Calculated properties

[r2SCAN] ScAl2P3 (P-6m2), neutral Al vacancy, calculated in a cell of 24 atoms: near-Fermi-level density of states (DOS, window half-width ≈ 0.4 eV) = 0.450 states/eV per atom
[PET-OMat-S (machine-learned potential)] Fe5Si (P-3m1), Al substituting for Si, 1 of 6 replaced: substitution energy = 0.43 eV
[r2SCAN] Y4C2Te, (11-20)-oriented film, slab thickness of about 7 Å, indexed in the ordered cell, Te atoms nearest the surface replaced with Se: WF = 2.71 eV
[HSE06] plumbous oxide (PbO) (I4/m), neutral O vacancy, calculated in a cell of 24 atoms: calculated widest DOS gap near the Fermi level EF = 1.048 eV, calculated E_gap (HOMO-LUMO) = 0.922 eV; vs expt.: undoped PbO (phase not stated): band gap 2.8 eV
[HSE06] Ti10Al3Sb3 (P-62m), neutral Ar interstitial, 32-atom cell, chemical potentials of the pure elements (remark: doubtful: it includes the strain energy of another functional's geometry): E_form = 4.50 eV
[mBEEF] Y4CBiSb (Cmcm): near-Fermi-level density of states (DOS, window half-width ≈ 0.4 eV) = 0.694 states/eV per atom
[HISS] dibismuth tritelluride (Bi2Te3) (R3m), ultrathin sheet, 1 layer thick (remark: doubtful): reciprocal of the direction-averaged inverse hole effective mass = 0.450 m_0
[PET-OMat-S (machine-learned potential)] Co2NiAg (I4/mmm), Ir substituting for Co, 1 in 18: substitution energy = 0.05 eV
[HSE06] (10-10) Ru5Ir surface (P-62m), film thickness 4.0 Å (remark: doubtful: it includes the strain energy of another functional's geometry): surface energy σ = 3.43 J/m²
[HSE06] Li5ReO6 (C2/m), Pb substituting for Li (site 1 of 3), 1 of 20 replaced: calculated widest DOS gap near the Fermi level EF = 1.389 eV, calculated E_gap (HOMO-LUMO) = 1.000 eV, total magnetic moment per cell = 1 μB, largest local magnetic moment (spin contribution) = 0.365 μB
[PBEsol] Sr2MnSi2O7 (P-421m), neutral O vacancy (site 1 of 3), 48-atom cell, chemical potentials of the pure elements: E_form = 5.31 eV
[DD-RSH-CAM] Ba3W2O9 (R-3c), Rb substituting for Ba, 1 of 6 replaced: calculated E_gap (HOMO-LUMO) = 4.525 eV, total magnetic moment per cell = 1 μB, largest local magnetic moment (spin contribution) = 0.868 μB
[PBEsol] ordered ScHf1.5Zr1.5N4 (Fmmm): atomic volume = 11.5 Å3/atom
[LDA] Ti4BiSb3 (R3) (remark: doubtful: it includes the strain energy of another functional's geometry): ΔH_mix relative to TiBi (P213) and TiSb (P213) = 6.561 meV atom⁻¹
[PBEsol] W7Mo (Im-3m), neutral Mo vacancy, 32-atom cell, W-rich (remark: doubtful): E_form = 3.46 eV
[DD-RSH-CAM] BaSrMnO4 (I4mm), In substituting for Mn, 1 of 4 replaced (remark: doubtful: the run may have ended in a false, metastable or unconverged electronic or spin state): calculated E_gap (HOMO-LUMO) = 0.000 eV